Simulation summary

compound & case & theory & remark & ionisation energy change ΔIE from the bare film (bulk band-edge reference, two-face average) [eV] \\
\hline
freestanding (010)-oriented antipolar Pbca Hf$_{0.5}$Zr$_{0.5}$O$_2$ thin film with a thickness of 6 cation layers & orientation referred to a 10.0 Å × 5.2 Å × 5.1 Å cell, cation planes alternately Hf and Zr, 2 surface O replaced 1:1 with NH per 51 Å² on each face & one-shot HSE06 on r2SCAN+rVV10 orbitals and geometries & not checked against measurements; the bare film is only metastable; sensitive to the arrangement of H & -0.84 \\
unsupported (010) nanosheet comprising 6 cationic layers of orthorhombic Pca21-ZrO$_2$ & polar c axis, coverage of 2 NH$_3$ per 27 Å² on each face & HSE06 on r2SCAN+rVV10 geometries & not checked against measurements; the bare film is only metastable; sensitive to the arrangement of H & -3.19 \\